The reaction AsH2C(CH3)3(g) + CH3* → AsHC(CH3)3* + CH4(g) (exchange with a surface group; the molecule's H atom bonds to the surface group's C atom, and the rest of the molecule stays on the surface) at a surface Ga atom at the trench's edge on otherwise clean GaAs(001)-β2(2×4) surface (H bonded to a neighbouring As, A = 2.55 nm² per cell) was studied in r²SCAN+rVV10, where its difference in zero-point energy between the transition state and the adsorbed state equals -0.09 eV, its ZPE correction to the transition state energy, referenced to the separated reactants equals -0.08 eV, its zero-point correction to E_ads before reaction equals 0.01 eV and its zero-point energy correction to the reaction energy from the separated reactants to the separated products equals 0.02 eV.

Within r²SCAN+rVV10, the reaction O-Sn(NMe2)3* + H2O2 → O-Sn(NMe2)2(OOH)* + HNMe2 (co-reactant's ligand exchange; following O-H* + Sn(NMe2)4 → O-Sn(NMe2)3* + HNMe2; the grafted Sn is bonded to one O of the surface) on SiO₂(101) (α-cristobalite, 4.9 single silanols/nm²) (1.63 nm² supercell) is found to have a ZPE(TS) − ZPE(adsorbed reactants) of -0.08 eV, a ZPE correction to the TS energy (relative to separated reactants) of 0.00 eV, a zero-point correction to the adsorption energy of the unreacted molecule of 0.08 eV and a zero-point energy correction to the reaction energy (separated reactants to separated products) of 0.04 eV.

Within r²SCAN+rVV10, the etch step (*Si)GeF3 + *Ge-F → *Si + *Ge + GeF4(g) (GeF4 leaving, with a neighbour's F; once the site has reacted with 2 F2) on Si₀.₅Ge₀.₅(100)-2×1 with one F saturating the dangling bond of each dimer atom (at the Ge that starts bonded to F at 1.70, F at 1.76, F at 1.76, F at 2.27 and Si at 2.37 Å, whose 2.37 Å bond breaks, 1.22 nm² cell) (remark: one random arrangement of the alloy; the saddle covers only a later part of the step) is found to have a ZPVE correction to the barrier height of -0.03 eV.

Within r²SCAN+rVV10, the reaction OH* + EtOH → OEt* + H2O (surface group's replacement) on hydroxylated β-Ga₂O₃(010) surface (5.8 terminal OH nm⁻², 5.8 bridging OH nm⁻²) (1.37 nm² surface cell) is found to have a difference in zero-point energy between the transition state and the adsorbed state of -0.12 eV, a ZPE correction to the transition state energy, referenced to the separated reactants of -0.05 eV, a zero-point correction to E_ads before reaction of 0.07 eV and a zero-point energy correction to the reaction energy from the separated reactants to the separated products of -0.06 eV.

The etch step (*Ge)GeF3 + F(g) → *Ge• + GeF4(g) (F• breaking the last Ge-Ge back bond; once the site has reacted with 2 HF) on (2×1) Ge(100) with H on every dimer atom, one each (1.28 nm² surface cell) was studied in r²SCAN+rVV10 (remark: its electronic state is in doubt), where its ΔZPE‡ (relative to the start of the reaction path) equals 0.00 eV and its ZPE correction to the transition-state energy (vs. separated reactants) equals 0.05 eV.

The reaction Cl* + H* → HCl (ligand's removal by adsorbed hydrogen; following HCl → Cl* + H*) on bare Co(0001) (0.84 nm² cell) was studied in r²SCAN+rVV10, where its ΔE_ZPE of activation equals -0.03 eV and its zero-point vibrational contribution to the energy of reaction to the separated products equals -0.03 eV.

Within r²SCAN+rVV10, the ligand transfer F* + AlCl(CH3)2 → Cl* + AlF(CH3)2, which hands Cl to a top Hf atom (originally bonded to 6 F) on (-111) HfF₄ (1.78 nm² surface cell) is found to have a ZPVE correction to the activation barrier from the adsorbed state of 0.00 eV, a ZPE correction to the transition-state energy (vs. separated reactants) of 0.08 eV, a ΔZPE of adsorption before reaction of 0.08 eV and a zero-point energy correction to the reaction energy, from separated reactants to separated products of 0.00 eV.

The etch step (*NH)(*O)Si(OH)2 + H2O(g) → (*O)Si(OH)3 + *NH2 (H2O breaking the Si-N back bond; once the site has reacted with 1 H2O) on amorphous Si2N2O with 1.7 NH2, 3.4 OH and 3.4 NH per nm² (at the Si that starts bonded to O at 1.62, O at 1.63, O at 1.66 and N at 1.71 Å, whose 1.71 Å bond breaks, 1.18 nm² cell) was studied in r²SCAN+rVV10 (remark: one patch of a glass that a learned potential made; one site of one small amorphous model; the surface is metastable, as it has a lower form), where its change in zero-point energy from the adsorbed reactant to the transition state equals -0.08 eV, its zero-point energy correction to the TS energy with respect to the isolated reactants equals 0.01 eV and its ΔZPE for reactant adsorption equals 0.09 eV.

Within r²SCAN+rVV10, the reaction SH* → S* + H* (decomposition of an adsorbed fragment; the group's H moves to a surface Sb atom that is three or more bonds from its site, and its S atom bonds to a surface Sb atom that is bonded to its site) at two bonded surface atoms (Ga-SH and Sb-H) on otherwise unpassivated GaSb(110) surface (1.58 nm² surface cell) is found to have a ΔE_ZPE of activation of -0.05 eV and a ΔZPE of reaction of -0.04 eV.

The etch step *NH + HCl(g) → Cl (on 2 Mo) + *NH-H (HCl splitting its H-Cl bond; once the site has reacted with 1 HCl) on clean (001)-oriented β-Mo₂N slab (1.44 nm² surface cell) was studied in r²SCAN+rVV10 (remark: r2SCAN+rVV10's magnetism here may be an artefact; the saddle covers only a later part of the step; the surface is metastable, as it has a lower form), where its ΔZPE‡ (relative to the start of the reaction path) equals 0.01 eV and its ZPE correction to the transition-state energy (vs. separated reactants) equals -0.01 eV.

The reaction AsHC(CH3)3* → AsH* + H* + CH2C(CH3)2(g) (β-hydride elimination; the group's β H atom goes to a surface P atom that is bonded to its site) at two bonded surface atoms (Ga-AsHC(CH3)3 and P-H) on otherwise unpassivated GaP(110) surface (1.25 nm² surface cell) was studied in r²SCAN+rVV10, where its ΔE_ZPE of activation equals -0.24 eV and its zero-point vibrational contribution to the energy of reaction to the separated products equals -0.19 eV.

Within r²SCAN+rVV10, the etch step CH3F(g) → CH3 (on 1 As) + F (on 1 Ga) (CH3F breaking its C-F bond) on pristine In₀.₅Ga₀.₅As(110) (1.46 nm² surface cell) (remark: the alloy is an ordered stand-in) is found to have a change in zero-point energy from the adsorbed reactant to the transition state of -0.03 eV, a zero-point energy correction to the TS energy with respect to the isolated reactants of -0.01 eV, a ΔZPE for reactant adsorption of 0.02 eV and a zero-point term in the energy of reaction, referenced to the separated reactants of -0.01 eV.

The etch step *Al + *OH + HI(g) → *Al-I + H2O(g) (HI turning OH into H2O) on amorphous Al2O3 with 7.2 OH per nm² (1.11 nm² cell) was studied in r²SCAN+rVV10 (remark: one patch of a glass that a learned potential made; other bonds change too; the saddle covers only a later part of the step; the surface is metastable, as it has a lower form), where its ΔZPE‡ (relative to the start of the reaction path) equals 0.00 eV and its ZPE correction to the transition-state energy (vs. separated reactants) equals 0.19 eV.

Within r²SCAN+rVV10, the etch step CF3I(g) → CF3 (on 1 Ga) + I (on 1 Ga), where the CF3 is held only through its F, with no bond from its C to the surface (CF3I breaking its C-I bond) on pristine GaN(10-10) (0.99 nm² surface cell) is found to have a change in zero-point energy from the adsorbed reactant to the transition state of -0.04 eV, a zero-point energy correction to the TS energy with respect to the isolated reactants of -0.03 eV and a ΔZPE for reactant adsorption of 0.01 eV.

The reaction AlMe2* → AlMe* + Me* (further dissociation; following AlMe3 → AlMe2* + Me*; the grafted Al is bonded to two O of the surface) on bare monoclinic HfO₂(-111) (1.31 nm² supercell) was studied in r²SCAN+rVV10, where its ZPE correction to Ea equals -0.04 eV and its zero-point correction to the reaction energy equals -0.03 eV.

The reaction OH* + MeOH → OMe* + H2O (surface group's replacement) on a-InGaZnO₄ (6.9 OH/nm²) (1.16 nm² supercell) was studied in r²SCAN+rVV10 (remark: one patch of a glass that a learned potential made), where its ZPE(TS) − ZPE(adsorbed reactants) equals -0.04 eV, its ZPE correction to the TS energy (relative to separated reactants) equals 0.02 eV, its zero-point correction to the adsorption energy of the unreacted molecule equals 0.06 eV and its zero-point energy correction to the reaction energy (separated reactants to separated products) equals -0.05 eV.